DFT results

We ran HSE06 on the cubic CrAsSe (001) surface [P213] (9.0 Å thick) and found that its computed band gap is 0.77 eV. We ran HSE06 on tetragonal Ru5WSc4 [P4/mmm] and found that its computed band gap is 0.00 eV. When the monoclinic AlIn2 (001) surface [C2/c] (11.1 Å thick) is calculated with HSE06, the computed band gap is 0.00 eV. We ran HSE06+D3(BJ) on a two-dimensional crystal of monoclinic Ga4In2Te3Se3 [Cm] (1L) and found that its computed band gap is 2.13 eV. We ran HSE12s on a (100) film of Ir4Al (about 9 Å thick ({310} on the underlying cubic axes), with Co for the outermost Ir) and found that its computed band gap is 0.00 eV. When the monoclinic La6GeSe5 (010) surface [C2/m] (19.3 Å thick) is calculated with HISS, the computed band gap is 0.00 eV. When the orthorhombic Ru6Nb5Ta (010) surface [Immm] (10.3 Å thick) is calculated with PBEsol, the computed band gap is 0.00 eV. We ran HISS on orthorhombic CdSiAsP [I212121] and found that its computed band gap is 2.12 eV. When the monoclinic HgNa2F4 (010) surface [C2/m] (6.8 Å thick) is calculated with HSE06, the computed band gap is 4.31 eV. We ran HSEsol on trigonal Pt2SnSe6 [P-31m] and found that its computed band gap is 1.29 eV. We ran HSEsol+SOC on the trigonal NbTiHfN3 (11-20) surface [P3m1] (7.7 Å thick) and found that its computed band gap is 0.00 eV. When the hexagonal GaSc3O (10-10) surface [P63/mmc] (15.8 Å thick) is calculated with HSE06, the computed band gap is 0.00 eV. When a slab model of the (10-11) surface of PbLi2Na2Sb2 (film thickness ~8 Å, plane indexed on the ordered lattice, Cu replacing the outermost Li atoms) is calculated with HSE06, the computed band gap is 0.64 eV. When the tetragonal MoNb5 (110) surface [P4/mmm] (9.2 Å thick) is calculated with HISS, the computed band gap is 0.00 eV. We ran LDA on a slab model of the (101) surface of Ga4Ta2Sc (thickness: approx. 13 Å, indexing: ordered cell) and found that its computed band gap is 0.00 eV. When triclinic Ga3InTe2Se2 [P1] is calculated with B3LYP, the computed band gap is 1.35 eV.